Simulation summary

An O atom (bonded to 1 In, 1 Ga and 1 Zn; 3.17 Å from the defect) at an O vacancy (charge 0; the missing O was bonded to 1 In, 1 Ga and 1 Zn; nearest metals Zn at 1.4 Å, Ga at 1.7 Å, In at 1.9 Å, Zn at 2.8 Å and Zn at 3.4 Å) in InGaZnO₄ in a low-density amorphous state at 5.53 g/cm³ was studied in HSE06 on r²SCAN geometries (remark: such values missed their lab check; a learned potential made the glass), where its oxygen-17 quadrupolar coupling C_Q equals 6.31 MHz.